Simulation summary

According to r²SCAN+rVV10, Rb7TeCl5 (Cmcm) has an atomic volume of 38.1 A^3/atom.
At the r²SCAN level, Li3BrCl2 (Fdd2) shows an atomic volume of 21.9 A^3/atom.
According to r²SCAN, Ti<sub>4</sub>ZnInN<sub>2</sub> (#187) has an atomic volume of 13.7 A^3/atom.
At the r²SCAN level, ScHfPt (#62) shows an atomic volume of 20.5 A^3/atom.